DFT results

Crystal  Symmetry  System  Functional  Remark  Result
gamma-CuTi-type TiAg  -  [100] axis strained uniaxially by -0.75%  PET-MAD-S 1.6 (machine-learned potential)  -  lowest optical phonon frequency at Γ (imaginary shown as negative) 95.73 cm^-1
Al2PSb  P-4m2  strained +1.2% in shear between [110] and [001]  PET-OMAD-S (machine-learned potential)  -  lowest optical phonon frequency at Γ (imaginary shown as negative) 92.93 cm^-1
SnSi3C4  P-43m  -  PBEsol  -  lowest optical phonon frequency at Γ (imaginary shown as negative) 217.4 cm^-1; mean electronic dielectric constant ε_∞ 8.017; n_∞ (orientational average) 2.831; birefringence (n_e − n_o) 0.000
HgZnSSe  R3m  [0001] axis strained uniaxially by -1.2%  Stillinger-Weber (force field)  -  lowest optical phonon frequency at Γ (imaginary shown as negative) 75.00 cm^-1
Zn4S3Se  P3m1  -  PBE+D3(BJ)  -  lowest optical phonon frequency at Γ (imaginary shown as negative) 44.65 cm^-1
SbScS2Te  Imm2  -  PBE  -  lowest optical phonon frequency at Γ (imaginary shown as negative) -68.30 cm^-1
InGa2AlS6  R3  -  SevenNet-l3i5 (machine-learned potential)  -  lowest optical phonon frequency at Γ (imaginary shown as negative) 49.33 cm^-1
BaCaSn2O6  Pm  -  MACE-MPA-0 (machine-learned potential)  -  lowest optical phonon frequency at Γ (imaginary shown as negative) -75.05 cm^-1
RhCuAl4  Cmmm  -  PET-OMat-S (machine-learned potential)  -  lowest optical phonon frequency at Γ (imaginary shown as negative) -138.0 cm^-1
Na2SnWO6  R-3  -  PET-OMat-S (machine-learned potential)  -  lowest optical phonon frequency at Γ (imaginary shown as negative) 72.83 cm^-1
HgZnTe2  R3m  under biaxial strain of +3.6% in the (11-20) plane  MACE-MPA-0 (machine-learned potential)  -  lowest optical phonon frequency at Γ (imaginary shown as negative) 33.89 cm^-1
rutile-type ZrO2  P42/mnm  +1.2% biaxial strain in the (001) plane  PBE  -  lowest optical phonon frequency at Γ (imaginary shown as negative) 116.3 cm^-1
NiAs-type FeS  P63/mmc  on the lattice of FeSe  PET-OMat-S (machine-learned potential)  -  lowest optical phonon frequency at Γ (imaginary shown as negative) -38.84 cm^-1
Ga7P6As  Cm  -  GFN1-xTB (tight binding)  -  lowest optical phonon frequency at Γ (imaginary shown as negative) 63.24 cm^-1
AlBNP  P-6m2  +0.75% biaxial strain in the (0001) plane  PET-OMat-S+D3(BJ) (machine-learned potential)  -  lowest optical phonon frequency at Γ (imaginary shown as negative) 46.73 cm^-1
MnFe2Ni3  P4/mmm  -  PET-OMat-S (machine-learned potential)  -  lowest optical phonon frequency at Γ (imaginary shown as negative) 109.7 cm^-1
FeNiSbI  P3m1  -  PET-OMat-S (machine-learned potential)  doubtful: it relaxed to a cell whose proportions differ from the given one's by over 8%  lowest optical phonon frequency at Γ (imaginary shown as negative) 53.41 cm^-1
BaSrZr2O6  Fm-3m  -  PBEsol  -  lowest optical phonon frequency at Γ (imaginary shown as negative) -149.0 cm^-1; mean electronic dielectric constant ε_∞ 4.786; n_∞ (orientational average) 2.188; birefringence (n_e − n_o) 0.000
Ge4C  I-4m2  -  PBEsol  -  lowest optical phonon frequency at Γ (imaginary shown as negative) 50.76 cm^-1
YBi2  Cmce  -  PBEsol  -  lowest optical phonon frequency at Γ (imaginary shown as negative) 13.47 cm^-1
SnC7  P-43m  -  PBE  -  lowest optical phonon frequency at Γ (imaginary shown as negative) 303.7 cm^-1; mean electronic dielectric constant ε_∞ 7.527; n_∞ (orientational average) 2.744; birefringence (n_e − n_o) 0.000
SrAu2  P6/mmm  -1.5% biaxial strain in the (0001) plane, other dimensions held  r²SCAN  -  lowest optical phonon frequency at Γ (imaginary shown as negative) 47.02 cm^-1
In2Te5  I4/m  +2.25% [001] uniaxial strain, lateral dimensions fixed  PBEsol  -  lowest optical phonon frequency at Γ (imaginary shown as negative) 39.38 cm^-1
Al4HfZrC5  R3m  -  PET-OMAD-S (machine-learned potential)  -  lowest optical phonon frequency at Γ (imaginary shown as negative) 98.57 cm^-1